DFT results

PET-MAD-S 1.6 (machine-learned potential) predicts that tin replacing platinum in Cr3Si-type V$_{3}$Pt (1 out of 8) has a substitution energy of 1.52 eV.
r2SCAN+D3(BJ)-ATM gives a neutral Ag-on-Rb antisite in RbKAgP in Amm2 (32-atom cell, from the pure elements) a defect formation energy of 1.47 eV.